Computed values

We ran r²SCAN on Pd2Y5Te2 in Cmce, #64 (remark: the magnetic order is undecided) and found that its net spin moment is 0.05 μB/atom.
We ran r²SCAN on B2 USb and found that its net spin moment is 1.51 μB/atom.
When NbBaCsSe4 in P21/m, #11 is calculated with r²SCAN+rVV10, the net spin moment is 0.00 μB/atom.
When W2GdRbO8 in C2/c, #15 is calculated with r²SCAN+U (remark: the magnetic order is undecided), the net spin moment is 0.00 μB/atom.
When Bi2CuNi in P-3m1, #164 is calculated with r²SCAN, the net spin moment is 0.00 μB/atom.
When WTa5 in C2/m, #12 is calculated with r²SCAN, the net spin moment is 0.00 μB/atom.
We ran r²SCANh on MoZn35O36 in P3m1, #156 (remark: the magnetic order is undecided) and found that its net spin moment is 0.03 μB/atom.
When CaIrP in I41md is calculated with r²SCAN, the net spin moment is 0.00 μB/atom.